Calculated properties

With PBEsol on r2SCAN+rVV10 geometries, we obtain for a free-standing (101) film of 4 cation layers cut from anatase (I41/amd) TiO2 (at +2% biaxial strain, bare) (remark: not checked against measurements; these methods wrongly put other TiO2 phases below rutile) an energy relative to the bulk rutile (P42/mnm) phase without strain of 158.1 meV per cation and an energy of the equally strained crystal that it was cut from relative to the bulk rutile (P42/mnm) phase without strain of -39.9 meV per cation.